AgAl₅ [C2/m] by HSE06 => lowest zone-center optical phonon frequency (negative if imaginary) 93.19 cm-1
AuReO₄ [I4̄] by r2SCAN (remark: doubtful: it relaxed to a cell whose proportions differ from the given one's by over 8%) => lowest zone-center optical phonon frequency (negative if imaginary) -71.98 cm-1
rock-salt CdO, +2.4% biaxial strain parallel to (001) by PET-OMat-S (machine-learned potential) => lowest zone-center optical phonon frequency (negative if imaginary) 164.7 cm-1
Mg4ZnCd3Hg4 [P-43m], on the lattice of Mg4ZnCd3In4 by PET-OMAD-S (machine-learned potential) => lowest zone-center optical phonon frequency (negative if imaginary) 12.48 cm-1
Ti₂CuZn [I4/mmm] by HSE06 => lowest zone-center optical phonon frequency (negative if imaginary) 146.5 cm-1
BaZnCuSi [R3m] by PBEsol => lowest zone-center optical phonon frequency (negative if imaginary) 83.79 cm-1, phonon-limited in-plane resistivity ρ_ab at 300 K 40.51 micro-ohm cm, phonon-limited electrical resistivity ρ_c at 300 K 119.9 micro-ohm cm, λ 0.934, mean free path of electrons at 300 K 3.664 nm
orthorhombic LaGaO₃ by PET-MAD-S 1.6 (machine-learned potential) => lowest zone-center optical phonon frequency (negative if imaginary) 53.96 cm-1
RbCaSbI₆ [P312] by PBEsol => lowest zone-center optical phonon frequency (negative if imaginary) 11.28 cm-1, average electronic part of the relative permittivity 4.158, directionally averaged long-wavelength refractive index 2.039, Δn (n_e − n_o) -0.182
Ga₃AlAsSb₃ [Pmm2], -1.2% biaxial strain parallel to (100) by r2SCAN => lowest zone-center optical phonon frequency (negative if imaginary) 56.15 cm-1
TiNbCu₆ [P4/mmm] by PBEsol => lowest zone-center optical phonon frequency (negative if imaginary) -66.71 cm-1
Na₂BiInS₄ [P2/m] by SevenNet-0 (machine-learned potential) => lowest zone-center optical phonon frequency (negative if imaginary) 55.85 cm-1
GaAlAsSb [R3m], +4.5% shear strain between [11-20] and [0001] by PET-OMat-S (machine-learned potential) => lowest zone-center optical phonon frequency (negative if imaginary) 37.47 cm-1
B11 TiCu, +1.2% biaxial strain parallel to (100) by EAM (force field) => lowest zone-center optical phonon frequency (negative if imaginary) 161.7 cm-1
LaIrGa₃ [I4mm] by SOGGA => lowest zone-center optical phonon frequency (negative if imaginary) 63.18 cm-1
Cd4HgSeTe4 [R3m] by PET-OMat-S (machine-learned potential) => lowest zone-center optical phonon frequency (negative if imaginary) 18.87 cm-1, Tr(κ_L)/3 at 300 K 1.696 W/m·K, κ_L perpendicular to c at 300 K 1.852 W/m·K, lattice thermal conductivity parallel to c (300 K) 1.384 W/m·K, isotopically pure lattice thermal conductivity κ_pure at 300 K, averaged over x, y and z 1.711 W/m·K
ordered Mg₀.₅Hg₀.₅Te [Pmn2₁], at p = 1 GPa by PBEsol => lowest zone-center optical phonon frequency (negative if imaginary) 19.68 cm-1
Be₃Zn₃S₅Se [P3m1], +1% biaxial strain parallel to (0001) by r2SCAN => lowest zone-center optical phonon frequency (negative if imaginary) 47.73 cm-1, average electronic part of the relative permittivity 5.298, directionally averaged long-wavelength refractive index 2.302, Δn (n_e − n_o) 0.017
LiScRhSb [F-43m] by PBEsol => lowest zone-center optical phonon frequency (negative if imaginary) 161.7 cm-1, average electronic part of the relative permittivity 17.78, directionally averaged long-wavelength refractive index 4.216, Δn (n_e − n_o) 0.000
Hg₃BeSeTe₃ [Pmm2] by PET-MAD-S 1.6+D3(BJ) (machine-learned potential) => lowest zone-center optical phonon frequency (negative if imaginary) 20.46 cm-1
C15 TiCo₂ [Fd3̄m], +3% biaxial strain parallel to (110) by r2SCAN => lowest zone-center optical phonon frequency (negative if imaginary) -71.94 cm-1
HfZrBi₂S₂ [Imm2] by r2SCAN => lowest zone-center optical phonon frequency (negative if imaginary) -101.5 cm-1
ordered SnS₀.₄Te₀.₆ [Cm], +1% biaxial strain parallel to (001) by SevenNet-0 (machine-learned potential) (remark: doubtful: it relaxed to a cell whose proportions differ from the given one's by over 8%) => lowest zone-center optical phonon frequency (negative if imaginary) 27.78 cm-1
Ni₂RhAl [P4/mmm], with the lattice vectors of Pt₂RhAl by r2SCAN => lowest zone-center optical phonon frequency (negative if imaginary) 114.5 cm-1
Ca₂IrRhN₂ [Pmmm] by r2SCAN => lowest zone-center optical phonon frequency (negative if imaginary) 81.49 cm-1